Q: What does GGA-PBEsol give for monoclinic Rb₂HfF₄Cl₂ (C2/m, #12)?
A: The bulk modulus is 16 GPa.

Q: What does PET-OMAD-S (machine-learned potential) give for monoclinic Ag₂HgSnSSe₃ (Cm, #8)?
A: The bulk modulus is 52 GPa.

Q: What does GGA-PBEsol give for trigonal Cd₄Mg₂STe₅ (P3m1, #156)?
A: The bulk modulus is 41 GPa.

Task: estimate the GGA-PBEsol result for rhombohedral CsK₂Ag₃Sb₂ (R-3m, #166).
Answer: bulk modulus 22 GPa

Task: estimate the PET-MAD-S 1.6 (machine-learned potential) result for trigonal In₅GaSb₆ (P31m, #157).
Answer: bulk modulus 44 GPa

Q: What does GGA-PBEsol give for PdPt2As2 (R-3m)?
A: The bulk modulus is 161 GPa.

Q: What does PET-OMat-S (machine-learned potential) give for monoclinic Ga₂AlNAs₂ (Cm, #8)?
A: The bulk modulus is 81 GPa.

Task: estimate the PET-MAD-S 1.6 (machine-learned potential) result for tetragonal ordered Mg₀.₆Zn₀.₄Se (I-4m2, #119).
Answer: bulk modulus 52 GPa